Calculated properties

nickeline (NiAs); PBEsol; cell length a 3.601 Å; lattice parameter c 4.951 Å; density 7.983 g/cm3; mean nearest-neighbour distance 2.419 Å; shortest As–neighbor distance in the first coordination shell 2.419 Å; longest As–X distance (X = first-shell neighbor) 2.419 Å [experimental value: a = 3.609, c = 5.019 Å (niccolite), density 7.79 g/cm³ (nickeline)]
WSeO6, sheet; PBEsol; electronic density of states near the Fermi level (within about 0.2 eV) 0.246 states/eV per atom